compound, symmetry, case, theory, remark, result
Ta3TiCu6Ga2, Cm, -, PBEsol+DMFT, -, largest long-lived d-shell local moment in the paramagnetic state 0.384 μ_B; largest equal-time local magnetic moment of any d shell 1.678 μ_B; quasiparticle mass renormalisation 1.084
NiTi2O5, Cmcm, -, PBEsol+DMFT, -, largest long-lived d-shell local moment in the paramagnetic state 1.861 μ_B; largest equal-time local magnetic moment of any d shell 1.903 μ_B
Zr3Co2Au, P4/mmm, -, PBEsol+DMFT, -, largest long-lived d-shell local moment in the paramagnetic state 0.448 μ_B; largest equal-time local magnetic moment of any d shell 1.489 μ_B
hexagonal Al3FeTi2, "P63/mmc, No. 194", "Mn_Fe, with 25% manganese", PBEsol+DMFT, -, largest long-lived d-shell local moment in the paramagnetic state 1.006 μ_B; largest equal-time local magnetic moment of any d shell 2.287 μ_B
tetragonal Ni8V(1 0 0), "I4/mmm, No. 139", 11.1 Å thick, PBEsol+DMFT, -, largest long-lived d-shell local moment in the paramagnetic state 0.673 μ_B; largest equal-time local magnetic moment of any d shell 1.936 μ_B; quasiparticle mass renormalisation 1.994
Mg3RhAl3Si2, P-62m, "(10-10) surface, 5.8 Å film", PBEsol+DMFT, -, largest long-lived d-shell local moment in the paramagnetic state 0.024 μ_B; largest equal-time local magnetic moment of any d shell 1.042 μ_B; quasiparticle mass renormalisation 1.006
tetragonal Pt5MnP, "P4/mmm, No. 123", "Co_Pt (11-fold site), on 1 of 20 sublattice sites", PBEsol+DMFT, -, largest long-lived d-shell local moment in the paramagnetic state 4.125 μ_B; largest equal-time local magnetic moment of any d shell 4.205 μ_B
tetragonal Co2NdAs2, "I4/mmm, No. 139", -, PBEsol+DMFT, -, largest long-lived d-shell local moment in the paramagnetic state 0.453 μ_B; largest equal-time local magnetic moment of any d shell 1.423 μ_B; quasiparticle mass renormalisation 1.828
L12 Pd3V, -, -, PBEsol+DMFT, not the ground state, largest long-lived d-shell local moment in the paramagnetic state 1.636 μ_B; largest equal-time local magnetic moment of any d shell 2.388 μ_B
cubic RuBa2LiO6(1 1 0), "Fm-3m, No. 225", 5.6 Å thick, PBEsol+DMFT, -, largest long-lived d-shell local moment in the paramagnetic state 0.629 μ_B; largest equal-time local magnetic moment of any d shell 1.756 μ_B
SrMnSb2, P4/nmm, "(100) surface, 4.4 Å film", PBEsol+DMFT, not the ground state, largest long-lived d-shell local moment in the paramagnetic state 3.709 μ_B; largest equal-time local magnetic moment of any d shell 3.817 μ_B
hexagonal Rh3Ir3Ti2, "P-6m2, No. 187", -, PBEsol+DMFT, -, largest long-lived d-shell local moment in the paramagnetic state 0.088 μ_B; largest equal-time local magnetic moment of any d shell 1.565 μ_B
orthorhombic AlTi2O5, "Cmcm, No. 63", -, PBEsol+DMFT, -, largest long-lived d-shell local moment in the paramagnetic state 0.222 μ_B; largest equal-time local magnetic moment of any d shell 1.254 μ_B; quasiparticle mass renormalisation 1.484
monoclinic MoW4Nb(1 0 0), "C2/m, No. 12", 3.9 Å thick, PBEsol+DMFT, -, largest long-lived d-shell local moment in the paramagnetic state 0.093 μ_B; largest equal-time local magnetic moment of any d shell 1.756 μ_B; quasiparticle mass renormalisation 1.043
tetragonal Co2RbSe2(1 0 1), "I4/mmm, No. 139", 7.4 Å thick, PBEsol+DMFT, -, largest long-lived d-shell local moment in the paramagnetic state 0.927 μ_B; largest equal-time local magnetic moment of any d shell 1.606 μ_B; quasiparticle mass renormalisation 1.993
MgY2CoO6, R-3, -, PBEsol+DMFT, -, largest long-lived d-shell local moment in the paramagnetic state 0.986 μ_B; largest equal-time local magnetic moment of any d shell 1.529 μ_B